Calculated properties

1. (CH3)3CNH adsorbed on N/Ti-terminated TiN(100): rev-vdW-DF2 d(N_ads–Ti_surf), shortest 1.96 Å, d(C–C) in the adsorbate 1.54 Å, intra-adsorbate C–N bond length 1.47 Å